Within HSE06 hybrid DFT, a dangling bond on a Si atom bonded to three N, with S added, near the interface of SiO2 on Si3N4 (z = 6.8 Å into amorphous Si3N4, with z = 0 at interface 1) (remark: one site in one model; a lower structure may be missing; the passivant also bonds to other atoms; this method missed its lab check) is found to have an E(+1/-1) − E_V, with E_V of amorphous Si3N4 of 2.26 eV and an E(-1/-3) − E_V, with E_V of amorphous Si3N4 of 3.07 eV.
Within TASK, a-Al2O3/a-Si3N4 interface with a nearby nitrogen vacancy (within a-Si3N4, 1.8 Å beyond interface 2, first shell of 3 Si) (remark: one site in one model; the glass itself may hold the carrier; the same calculation in HSE06 missed its lab check) is found to have an E(+3/+1) − E_V, with E_V of amorphous Si3N4 of 0.49 eV.